## Ru in P6$_3$/mmc, diffusion of interstitial Cl, fast-diffusion direction, little anisotropy, HCl/H$_2$ atmosphere at 1 bar per gas, dilute-limit model excluding compound formation
RPBE + harmonic transition-state theory on rescaled r2SCAN geometries and vibrations results
remark: not checked against measurements; the small cell strains the interstitial, raising its energy; the small cell strains the saddle, raising its energy
base-10 logarithm of the permeability in atoms per meter per second at 100 °C: -99.6
base-10 logarithm of the permeability in atoms per meter per second at 400 °C: -47.7
base-10 logarithm of the permeability in atoms per meter per second at 800 °C: -23.5

## IrSi in Pnma, diffusion of interstitial N, along the fastest direction [010], p(N$_2$) = 1 bar, assuming a dilute solution and no compound formation
r2SCAN + harmonic transition-state theory results
remark: not checked against measurements; reaching this path from the most stable site may cost more
base-10 logarithm of the permeability in atoms per meter per second at 100 °C: -22.9
base-10 logarithm of the permeability in atoms per meter per second at 400 °C: -4.8
base-10 logarithm of the permeability in atoms per meter per second at 800 °C: 3.6

## PtAl$_2$ in Fm$\bar{3}$m, diffusion of interstitial Cl, Cl$_2$ pressure of 1 bar, dilute limit assumed, compound phases excluded
PBEsol + harmonic transition-state theory on rescaled r2SCAN geometries and vibrations results
remark: not checked against measurements; a lower, broken-up form of the interstitial isn't counted; an unconverged hop may be higher; the barrier differs much at the rougher settings that chose the path
base-10 logarithm of the permeability in atoms per meter per second at 100 °C: -15.1
base-10 logarithm of the permeability in atoms per meter per second at 400 °C: -0.2
base-10 logarithm of the permeability in atoms per meter per second at 800 °C: 6.8

## Pd in Fm$\bar{3}$m, diffusion of interstitial S, H$_2$S and H$_2$ partial pressures of 1 bar each, dilute-solution approximation, compound formation neglected
r2SCAN+rVV10 + harmonic transition-state theory on rescaled r2SCAN geometries and vibrations results
remark: not checked against measurements; run without spin, though r2SCAN would give the crystal moments
base-10 logarithm of the permeability in atoms per meter per second at 100 °C: 1.7
base-10 logarithm of the permeability in atoms per meter per second at 400 °C: 9.7
base-10 logarithm of the permeability in atoms per meter per second at 800 °C: 13.6

## Fe in Im-3m, N migration by the interstitial mechanism, ferromagnetic, under 1 bar each of NH3 and H2, as if the solution stayed dilute and no compound formed
r2SCAN + harmonic transition-state theory on rescaled RPBE geometries and vibrations results
remark: the same calculation in RPBE missed its lab check on diffusivities; this functional tends to overestimate metals' moments
base-10 logarithm of the permeability in atoms per meter per second at 100 °C: 6.0

## V in Im$\bar{3}$m, diffusion of interstitial O, H$_2$O and H$_2$ partial pressures of 1 bar each, dilute-solution approximation, compound formation neglected
r2SCAN+rVV10 + harmonic transition-state theory on rescaled r2SCAN geometries and vibrations results
remark: the same calculation in r2SCAN missed its lab check on diffusivities; run without spin, though r2SCAN would give the crystal moments; beyond the dilute limit, so only a formal value
base-10 logarithm of the permeability in atoms per meter per second at 100 °C: 37.7
base-10 logarithm of the permeability in atoms per meter per second at 400 °C: 30.0
base-10 logarithm of the permeability in atoms per meter per second at 800 °C: 26.5

## Cu in Fm$\bar{3}$m, diffusion of interstitial N, NH$_3$ and H$_2$ partial pressures of 1 bar each, dilute-solution approximation, compound formation neglected
r2SCAN+rVV10 + harmonic transition-state theory on rescaled r2SCAN geometries and vibrations results
remark: the same calculation in r2SCAN missed its lab check on diffusivities
base-10 logarithm of the permeability in atoms per meter per second at 100 °C: -25.5
base-10 logarithm of the permeability in atoms per meter per second at 400 °C: -3.1
base-10 logarithm of the permeability in atoms per meter per second at 800 °C: 7.5

## TiAl in P4/mmm, diffusion of interstitial S, parallel to [001], where diffusion is fastest, H$_2$S and H$_2$ partial pressures of 1 bar each, dilute-solution approximation, ignoring compound formation
r2SCAN + harmonic transition-state theory results
remark: not checked against measurements; run without spin, though r2SCAN would give the crystal moments
base-10 logarithm of the permeability in atoms per meter per second at 100 °C: -14.9
base-10 logarithm of the permeability in atoms per meter per second at 400 °C: 0.8
base-10 logarithm of the permeability in atoms per meter per second at 800 °C: 8.2

## Ir in Fm$\bar{3}$m, diffusion of interstitial B, B$_2$H$_6$ and H$_2$ partial pressures of 1 bar each, dilute-solution approximation, compound formation neglected
r2SCAN + harmonic transition-state theory results
remark: this method missed its lab check on diffusivities
base-10 logarithm of the permeability in atoms per meter per second at 100 °C: -15.9

## TiN in Fm$\bar{3}$m, diffusion of interstitial He, at 1 bar He, assuming a dilute solution and no compound formation
PBEsol + harmonic transition-state theory on rescaled r2SCAN geometries and vibrations results
remark: not checked against measurements
base-10 logarithm of the permeability in atoms per meter per second at 100 °C: -63.2
base-10 logarithm of the permeability in atoms per meter per second at 400 °C: -27.8
base-10 logarithm of the permeability in atoms per meter per second at 800 °C: -11.4

## NbAl$_3$ in I4/mmm, diffusion of interstitial O, fastest diffusion direction, in the (001) plane, p(H$_2$O) = p(H$_2$) = 1 bar, assuming a dilute solution and no compound formation
r2SCAN+rVV10 + harmonic transition-state theory on rescaled r2SCAN geometries and vibrations results
remark: not checked against measurements
base-10 logarithm of the permeability in atoms per meter per second at 100 °C: 4.1
base-10 logarithm of the permeability in atoms per meter per second at 400 °C: 11.3
base-10 logarithm of the permeability in atoms per meter per second at 800 °C: 14.8

## Pt in Fm$\bar{3}$m, diffusion of interstitial F, F$_2$ pressure of 1 bar, dilute limit assumed, compound phases excluded
r2SCAN+rVV10 + harmonic transition-state theory on rescaled r2SCAN geometries and vibrations results
remark: not checked against measurements; run without spin, though r2SCAN would give the crystal moments
base-10 logarithm of the permeability in atoms per meter per second at 100 °C: -23.0
base-10 logarithm of the permeability in atoms per meter per second at 400 °C: -4.5
base-10 logarithm of the permeability in atoms per meter per second at 800 °C: 4.2

## Mo3Si in Pm-3n, O migration by the interstitial mechanism, under 1 bar each of H2O and H2, as if the solution stayed dilute and no compound formed
r2SCAN + harmonic transition-state theory results
remark: not checked against measurements
base-10 logarithm of the permeability in atoms per meter per second at 100 °C: -30.4
base-10 logarithm of the permeability in atoms per meter per second at 400 °C: -7.7
base-10 logarithm of the permeability in atoms per meter per second at 800 °C: 2.9

## TaC in Fm$\bar{3}$m, diffusion of interstitial O, H$_2$O and H$_2$ partial pressures of 1 bar each, dilute-solution approximation, compound formation neglected
r2SCAN + harmonic transition-state theory results
remark: not checked against measurements
base-10 logarithm of the permeability in atoms per meter per second at 100 °C: -50.7
base-10 logarithm of the permeability in atoms per meter per second at 400 °C: -19.0
base-10 logarithm of the permeability in atoms per meter per second at 800 °C: -4.2

## Al in Fm$\bar{3}$m, diffusion of interstitial B, B$_2$H$_6$ and H$_2$ partial pressures of 1 bar each, dilute-solution approximation, compound formation neglected
PBEsol + harmonic transition-state theory on rescaled r2SCAN geometries and vibrations results
remark: the same calculation in r2SCAN missed its lab check on diffusivities; beyond the dilute limit, so only a formal value
base-10 logarithm of the permeability in atoms per meter per second at 800 °C: 17.9

## RuAl in Pm-3m, P migration by the interstitial mechanism, under 1 bar each of PH3 and H2, as if the solution stayed dilute and no compound formed
r2SCAN + harmonic transition-state theory results
remark: not checked against measurements
base-10 logarithm of the permeability in atoms per meter per second at 100 °C: -18.8
base-10 logarithm of the permeability in atoms per meter per second at 400 °C: -0.2
base-10 logarithm of the permeability in atoms per meter per second at 800 °C: 8.5

## Ta$_2$N in P$\bar{3}$1m, diffusion of interstitial O, fastest diffusion direction, in the (001) plane, p(H$_2$O) = p(H$_2$) = 1 bar, assuming a dilute solution and no compound formation
r2SCAN+rVV10 + harmonic transition-state theory on rescaled r2SCAN geometries and vibrations results
remark: not checked against measurements
base-10 logarithm of the permeability in atoms per meter per second at 100 °C: -2.8
base-10 logarithm of the permeability in atoms per meter per second at 400 °C: 7.3
base-10 logarithm of the permeability in atoms per meter per second at 800 °C: 12.1

## TaN in P-6m2, H migration by the interstitial mechanism, no tunneling, in the fastest direction, along [001], under 1 bar of H2, as if the solution stayed dilute and no compound formed
PBEsol + harmonic transition-state theory on rescaled r2SCAN geometries and vibrations results
remark: not checked against measurements
base-10 logarithm of the permeability in atoms per meter per second at 100 °C: -12.6
base-10 logarithm of the permeability in atoms per meter per second at 400 °C: 1.8
base-10 logarithm of the permeability in atoms per meter per second at 800 °C: 8.5

## NiSi in Pnma, diffusion of interstitial S, in its stable configuration S displaces Ni and occupies its site, along [010], where diffusion is fastest, S$_2$ pressure of 1 bar, dilute limit assumed, compound formation neglected
r2SCAN + harmonic transition-state theory results
remark: not checked against measurements; the small cell strains the saddle, raising its energy; the barrier within one plane is at rougher settings; one saddle of the network is mostly a move of host atoms, with an assumed prefactor; an unconverged hop may be higher; a lower path may have been missed
base-10 logarithm of the permeability in atoms per meter per second at 100 °C: -42.6
base-10 logarithm of the permeability in atoms per meter per second at 400 °C: -16.1
base-10 logarithm of the permeability in atoms per meter per second at 800 °C: -3.7

## NiAl in Pm-3m, C migration by the interstitial mechanism, under 1 bar each of CH4 and H2, as if the solution stayed dilute and no compound formed
PBEsol + harmonic transition-state theory on rescaled r2SCAN geometries and vibrations results
remark: not checked against measurements
base-10 logarithm of the permeability in atoms per meter per second at 100 °C: -30.2
base-10 logarithm of the permeability in atoms per meter per second at 400 °C: -4.4
base-10 logarithm of the permeability in atoms per meter per second at 800 °C: 7.9

## AuAl$_2$ in Fm$\bar{3}$m, diffusion of interstitial O, H$_2$O and H$_2$ partial pressures of 1 bar each, dilute-solution approximation, compound formation neglected
PBEsol + harmonic transition-state theory on rescaled r2SCAN geometries and vibrations results
remark: not checked against measurements
base-10 logarithm of the permeability in atoms per meter per second at 100 °C: 7.7
base-10 logarithm of the permeability in atoms per meter per second at 400 °C: 13.4
base-10 logarithm of the permeability in atoms per meter per second at 800 °C: 16.2

## Ti in P63/mmc, O migration by the interstitial mechanism, in the fastest direction, nearly isotropic, under 1 bar each of H2O and H2, as if the solution stayed dilute and no compound formed
RPBE + harmonic transition-state theory on rescaled r2SCAN geometries and vibrations results
remark: the same calculation in r2SCAN missed its lab check on diffusivities; beyond the dilute limit, so only a formal value
base-10 logarithm of the permeability in atoms per meter per second at 100 °C: 33.6
base-10 logarithm of the permeability in atoms per meter per second at 400 °C: 27.8
base-10 logarithm of the permeability in atoms per meter per second at 800 °C: 25.2

## Ru$_2$Al$_3$ in I4/mmm, diffusion of interstitial F, 1 bar F$_2$ atmosphere, fastest transport direction, lying in the (001) plane, ideal dilute solution assumed, compound formation excluded
r2SCAN + harmonic transition-state theory results
remark: not checked against measurements; the barrier differs much at the rougher settings that chose the path; beyond the dilute limit, so only a formal value
base-10 logarithm of the permeability in atoms per meter per second at 100 °C: 13.5
base-10 logarithm of the permeability in atoms per meter per second at 400 °C: 15.5

## Al$_3$Sc in Pm$\bar{3}$m, diffusion of interstitial I, at rest I takes a site of Al and pushes that atom out, under 1 bar of I2, as if the solution stayed dilute and no compound formed
RPBE + harmonic transition-state theory on rescaled r2SCAN geometries and vibrations results
remark: not checked against measurements; the small cell strains the interstitial, raising its energy; the small cell strains the saddle, raising its energy
base-10 logarithm of the permeability in atoms per meter per second at 100 °C: -72.0
base-10 logarithm of the permeability in atoms per meter per second at 400 °C: -32.1
base-10 logarithm of the permeability in atoms per meter per second at 800 °C: -13.6